First-principles data

Calculations on a Ga atom (bonded to 4 O; 3.80 Å from the defect) at an O vacancy holding one H (charge +1; as H on metal; the missing O was bonded to 3 Ga and 1 Zn; nearest metals Ga at 1.7 Å, Ga at 2.1 Å, Ga at 2.3 Å, Zn at 2.8 Å and Ga at 3.5 Å) in amorphous Ga-Zn mixed oxide with a molar Ga-to-Zn ratio of 5:1 with r²SCAN (remark: not checked against measurements; a learned potential made the glass; without the cell's charged background, about 0.2 eV higher per unit of positive charge; with the core hole its sign may differ) yield a Ga 1s binding energy shift without final-state effects, relative to the Ga average in the defect-free film of 0.31 eV and a ΔEB(Ga 1s, initial state) with respect to the same site in the defect-free cell of 0.15 eV.
With r²SCAN, we obtain for a Ga atom (bonded to 4 O; 3.98 Å from the defect) at an O vacancy holding one H (charge -1; as H on metal; the missing O was bonded to 2 Ga and 2 Zn; nearest metals Zn at 1.8 Å, Zn at 2.2 Å, Ga at 2.7 Å, Ga at 3.1 Å and Ga at 3.4 Å) in amorphous In-Ga-Zn oxide (In:Ga:Zn = 1:3:6) (remark: not checked against measurements; a learned potential made the glass; it may ionize in a larger cell; metals trap two of the electrons, and in HSE06 such forms are almost never as stable as charge +1; without the cell's charged background, about 0.2 eV higher per unit of positive charge; with the core hole its sign may differ) a Ga 1s binding energy shift without final-state effects, relative to the Ga average in the defect-free film of 0.01 eV and a ΔEB(Ga 1s, initial state) with respect to the same site in the defect-free cell of -0.34 eV.
Calculations on a Ga atom (bonded to 4 O; to 5 O without the defect; 2.95 Å from the defect) at an O vacancy (charge 0; the missing O was bonded to 2 Ga; nearest metals Ga at 1.7 Å, Ga at 1.7 Å, Zn at 2.7 Å, Ga at 2.9 Å and Zn at 3.1 Å) in amorphous In-Ga-Zn oxide (In:Ga:Zn = 1:4:1) with r²SCAN (remark: not checked against measurements; a learned potential made the glass; with the core hole its sign may differ) yield a Ga 1s binding energy shift without final-state effects, relative to the Ga average in the defect-free film of 0.08 eV and a ΔEB(Ga 1s, initial state) with respect to the same site in the defect-free cell of 0.04 eV.
Calculations on a Ga atom (bonded to 4 O; 3.98 Å from the defect) at an O vacancy holding two H (charge +2; as one H on metal and a hydroxyl; the missing O was bonded to 1 Ga and 2 Zn; nearest metals Ga at 1.7 Å, Zn at 2.1 Å, Zn at 2.1 Å, Zn at 2.9 Å and Zn at 3.8 Å) in amorphous Ga-Zn mixed oxide with a molar Ga-to-Zn ratio of 1:1 with r²SCAN (remark: not checked against measurements; a learned potential made the glass; without the cell's charged background, about 0.2 eV higher per unit of positive charge; with the core hole its sign may differ) yield a Ga 1s binding energy shift without final-state effects, relative to the Ga average in the defect-free film of -0.26 eV and a ΔEB(Ga 1s, initial state) with respect to the same site in the defect-free cell of 0.05 eV.
With r²SCAN, we obtain for a Ga atom (bonded to 5 O; 3.49 Å from the defect) at interstitial H (charge -1; as a hydroxyl; nearest metals In at 2.6 Å, In at 2.8 Å, In at 2.8 Å, In at 2.8 Å and Ga at 2.8 Å) in amorphous In-Ga oxide (In:Ga = 2:1) (remark: not checked against measurements; a learned potential made the glass; metals trap two of the electrons, and in HSE06 such forms are almost never as stable as charge +1; includes a lasting rearrangement of the glass; without the cell's charged background, about 0.2 eV higher per unit of positive charge; with the core hole its sign may differ) a Ga 1s binding energy shift without final-state effects, relative to the Ga average in the defect-free film of -0.18 eV and a ΔEB(Ga 1s, initial state) with respect to the same site in the defect-free cell of -0.08 eV.
With r²SCAN, we obtain for a Ga atom (bonded to 4 O; 3.00 Å from the defect) at an O vacancy holding two H (charge 0; as two H on metals; the missing O was bonded to 2 Ga and 1 Zn; nearest metals Ga at 1.7 Å, Zn at 1.8 Å, Ga at 2.1 Å, Ga at 3.0 Å and Ga at 3.3 Å) in amorphous Ga-Zn mixed oxide with a molar Ga-to-Zn ratio of 2:1 (remark: not checked against measurements; a learned potential made the glass; with the core hole its sign may differ) a Ga 1s binding energy shift without final-state effects, relative to the Ga average in the defect-free film of -0.36 eV and a ΔEB(Ga 1s, initial state) with respect to the same site in the defect-free cell of -0.07 eV.
Calculations on a Ga atom (bonded to 4 O; 3.09 Å from the defect) at an O vacancy (charge +2; the missing O was bonded to 1 In and 2 Ga; nearest metals Ga at 2.0 Å, Ga at 2.3 Å, In at 2.5 Å, Ga at 2.9 Å and Ga at 3.1 Å) in amorphous In-Ga mixed oxide with a molar In-to-Ga ratio of 1:2 with r²SCAN (remark: not checked against measurements; a learned potential made the glass; without the cell's charged background, about 0.2 eV higher per unit of positive charge; with the core hole its sign may differ) yield a Ga 1s binding energy shift without final-state effects, relative to the Ga average in the defect-free film of -0.01 eV and a ΔEB(Ga 1s, initial state) with respect to the same site in the defect-free cell of 0.05 eV.
Calculations on a Ga atom (bonded to 4 O; 3.23 Å from the defect) at an O vacancy holding one H (charge -1; as H on metal; the missing O was bonded to 2 In, 1 Ga and 1 Zn; nearest metals In at 1.7 Å, Ga at 2.0 Å, In at 2.4 Å, Zn at 2.7 Å and Zn at 3.4 Å) in amorphous InGaZnO4 of low density (4.75 g/cm³) with r²SCAN (remark: not checked against measurements; a learned potential made the glass; it may ionize in a larger cell; metals trap two of the electrons, and in HSE06 such forms are almost never as stable as charge +1; without the cell's charged background, about 0.2 eV higher per unit of positive charge; with the core hole its sign may differ) yield a Ga 1s binding energy shift without final-state effects, relative to the Ga average in the defect-free film of 0.15 eV and a ΔEB(Ga 1s, initial state) with respect to the same site in the defect-free cell of -0.06 eV.